Task: estimate the DFT (r2SCAN) result for Co16Si15P (space group R3).
Answer: crystal density 6.89 g/cm³, ΔE vs. competing phases 24 meV per atom, crystal binding energy relative to isolated atoms 5.12 eV/atom and N(E_F) 0.16 per eV per atom

Q: What does hybrid DFT (HSE06) give for YSb5O14 (space group P21)?
A: The calculated smallest direct gap is 2.62 eV.

Q: What does DFT (r2SCAN) give for Co3CuGe4 (space group Pm)?
A: The incompressibility is 144 GPa.

Q: What does DFT (r2SCAN) give for Cs2Li2CuGaSe4 (space group C222)?
A: The enthalpy of formation is -1.17 eV/atom.

Q: What does DFT (r2SCAN) give for Zr4Co7Ga (space group R-3m)?
A: The calculated bandgap is 0.00 eV.

Task: estimate the DFT (r2SCAN) result for RaHfSe3 (space group C2/m).
Answer: enthalpy of formation -1.88 eV/atom

Q: What does DFT (r2SCAN) give for Ni2Pt (space group P2/m)?
A: The mean atomic volume is 12.4 A^3/atom.

Q: What does DFT (r2SCAN) give for Si4BC4P (space group R3m)?
A: The magnetic moment per atom is 0.00 Bohr magnetons per atom.

Q: What does DFT (r2SCAN) give for NaNiVO4 (space group Imma)?
A: The enthalpy of formation is -2.10 eV/atom.

Task: estimate the DFT (r2SCAN) result for BiAsO3 (space group I41md).
Answer: crystal density 6.42 g/cm³, ΔE vs. competing phases 62 meV per atom and crystal binding energy relative to isolated atoms 4.02 eV/atom

Task: estimate the r2SCAN+rVV10 result for HgSnF6(02-21) surface (space group R-3).
Answer: surface energy per unit area 0.53 J/m²

Task: estimate the RPBE result for Mg2Ni3Cu (space group R-3m) (compare: elements).
Answer: RPBE equilibrium volume 14.00 A^3/atom and energy of formation E_f at the RPBE level -0.181 eV/atom